Computed values

Li4As2O7 in C2 by r2SCAN -> formation energy from the elements -1.9 eV/atom
AgSeO3 in Pnma, bands: r2scan by constrained RPA (on r²SCAN's bands without spin) -> partially screened Coulomb interaction U of the frontier d bands (cRPA) 1.4 eV, frontier d-band interaction-to-bandwidth ratio U/W (cRPA) 2.53, interionic electron-transfer cost normalised to the hopping-induced spread of the orbitals 4.08
potassium nickel vanadium selenide KNiVSe3 in Cmcm by r2SCAN (remark: the magnetic order is undecided) -> largest atomic magnetic moment 1.77 μ_B, volume magnetization μ0M 0.03 T, Fermi-level spin polarization magnitude 32 %
KNiRhF6 in F-43m by r²SCAN+U -> largest atomic magnetic moment 1.75 μ_B, volume magnetization μ0M 0.00 T, lowest energy among non-FM spin configurations, referenced to FM -7 meV per magnetic atom
Te8Se in C2 by r²SCAN+rVV10 -> computed VBM–CBM gap 0.4 eV
Na2Cu4S3 in P-31m by HSE06 -> computed VBM–CBM gap 0.8 eV
RbLiCd3S4 in R3m by r2SCAN -> ρ 4.13 g/cm^3, decomposition energy (negative if stable) 21 meV atom⁻¹, crystal binding energy relative to isolated atoms 2.95 eV/atom
lanthanum zirconium oxide La4Zr3O12 in R3 by r2SCAN -> ρ 6.19 g/cm^3, decomposition energy (negative if stable) 112 meV atom⁻¹, crystal binding energy relative to isolated atoms 7.19 eV/atom